Calculated properties

| Compound | Space group | System | Functional | Remark | Result |
|---|---|---|---|---|---|
| wurtzite Al0.67Sc0.33N alloyed with Ga at 16.7% of the cation sites | - | 0 GPa, Al24Sc16Ga8N48 quasirandom supercell, single configuration, one polar domain | HSE06 hybrid DFT | the same calculation in r2SCAN+rVV10 missed its lab check | piezoelectric coefficient d33 19.0 pm/V; piezoelectric coefficient d31 -6.9 pm/V; piezoelectric coefficient d15 -2.5 pm/V; effective piezoelectric coefficient d33,f of a clamped film along c 10.64 pm/V |
| SiGe | F-43m | recoiling Si atom, bonded to 4 Ge, 144-atom cell at 0 K, kicked along [0.34 0.92 -1], 49° from pointing at a bonded neighbour, on a line that passes 1.0 Å from the Si atom 3.8 Å ahead | r²SCAN molecular dynamics | not checked against measurements | Ed (any lasting lattice damage) 10.4 eV; displacement threshold Td for generating any Frenkel pair 10.4 eV |